DFT results

Crystal; Case; Theory; Remark; Result
a-InGaZnO4 (cooling rate 3 K/ps); "In atom (bonded to 4 O and 1 H; to 6 O without the defect; 2.03 Å from the defect) at an O vacancy holding one H (charge -1; as H on metal; the missing O was bonded to 2 In and 1 Zn; nearest metals Zn at 1.4 Å, Ga at 1.5 Å, In at 2.4 Å, Zn at 2.9 Å and Zn at 3.5 Å)"; DFT (r2SCAN); "such values missed their lab check, which had only other elements; a learned potential made the glass; metals trap two of the electrons, and in HSE06 such forms are almost never as stable as charge +1"; "nuclear quadrupole interaction constant C_Q(¹¹⁵In) -150 MHz; EFG tensor asymmetry 0.66"
bare (110) face of molybdenum; "reaction MoCp2H2 → C10H11Mo* + H* (by C-H scission; MoCp2H2 = bis(cyclopentadienyl)dihydridomolybdenum) at a full inhibitor layer of aniline (bound by aniline → C6H6N* + ½ H2; 2.6 per nm²), 1.54 nm² cell, gas at 10 Pa"; transition-state theory on optB88-vdW//r²SCAN+rVV10; "not checked against measurements; an upper limit; from a constrained structure, not a true saddle; the true top may be higher; with estimated vibrations"; "Arrhenius activation energy Ea with the adsorbed state as initial state, T = 250 °C 2.09 eV; log10[k(250 °C)/s⁻¹] for the adsorbed precursor state reacting -8.2; log10 of the reaction probability per surface collision at 250 °C -18.1"
amorphous phase of In-Ga-Zn-O with 3:1:1 cation stoichiometry; "O atom (bonded to 3 In and 1 Zn; 3.69 Å from the defect) at an O vacancy holding one H (charge -1; as H on metal; the missing O was bonded to 2 In and 1 Zn; nearest metals In at 1.6 Å, In at 2.1 Å, In at 2.2 Å, Zn at 2.6 Å and Zn at 3.1 Å)"; DFT (r2SCAN); "such values missed their lab check; a learned potential made the glass; it may ionize in a larger cell; metals trap two of the electrons, and in HSE06 such forms are almost never as stable as charge +1"; "oxygen-17 quadrupolar coupling C_Q 3.04 MHz; EFG tensor asymmetry 0.75"
gaseous MoOFCl⁻; doublet, anion of: chlorofluorooxomolybdenum; ωB97X-D3(BJ); -; "d(Mo–O) 1.671 Å; d(Mo–F) 1.927 Å; d(Mo–Cl) 2.344 Å; ∠Cl–Mo–F 118 degrees; ∠Cl–Mo–O 117 degrees; ∠F–Mo–O 125 degrees"